DFT results

CuAu-ordered Ga$_2$AsP, +2% biaxial strain in the (001) plane by PBE -> lattice parameter a 4.056 angstrom, c 5.529 angstrom, density ρ 4.479 g cm⁻³, average nearest-neighbor distance 2.440 angstrom, minimum first-shell coordination distance d$_{min}$ of As 2.483 angstrom, d$_{max}$ from As to its first coordination shell 2.483 angstrom
MgY$_2$Ni$_2$ in P4/mbm by PBE -> lattice parameter a 7.323 angstrom, c 3.766 angstrom